Calculated properties

formula; symmetry; system; functional; remark; result
Ti4IrAu; P4/mmm; Pt substituting for Ir, 1 in 4; DFT-r2SCAN; -; "lattice constant a 3.054 Å; lattice constant c 10.44 Å; mean distance from the doped site to its 8 nearest neighbours 2.704 Å; change in volume per atom 0.461 %"
Mg2Cd4Se5Te; #156; substitutional Zn impurity at the Mg site (next to 3 Se and 1 Te), site fraction 1/8; DFT (LDA); doubtful: it includes the strain energy of another functional's geometry; substitution energy 1.50 eV
CaPtAl4; #63; -; HISS; -; density of states within about 0.4 eV of the Fermi level 0.249 states/eV per atom
IrNi3; #123; (110) facet, 5.5 Å thick layer; DFT (LDA); doubtful: it includes the strain energy of another functional's geometry; surface energy 3.33 J/m2
Cu2GeSe3; #157; neutral missing Se atom (next to 2 Cu and 2 Ge), supercell size: 36 atoms; r2SCAN+SOC; -; density of states within about 0.4 eV of the Fermi level 0.334 states/eV per atom
HfZr2TiN4; #99; -; PET-OMat-S (machine-learned potential); -; bulk modulus 244 GPa
CoAl3; #164; (10-10) facet, 14.6 Å thick layer; BLYP; -; theoretical band gap 0.00 eV
GdCuO3; #62; (100) facet, 6.2 Å thick layer; DFT-PBEsol; -; ionization energy 5.61 eV
Ga5P4Sb; #8; substitutional Pb impurity at the Ga site (site 3 of 5), site fraction 1/15; LMBJ; -; "theoretical widest gap near the Fermi level 0.578 eV; theoretical gap between filled and empty levels 0.000 eV"
Ti5GaSi2; #140; neutral missing Si atom, 32-atom supercell, referenced to the pure elements; optPBE-vdW; doubtful: it includes the strain energy of another functional's geometry; defect formation energy 2.91 eV
YSc2GaN; P4/mmm; neutral B interstitial, 30-atom cell, from the pure elements; DFT-PBEsol; -; defect formation energy 0.44 eV
IrRh3; #221; (111) facet, 6.6 Å thick layer; DFT-PBEsol; -; theoretical band gap 0.00 eV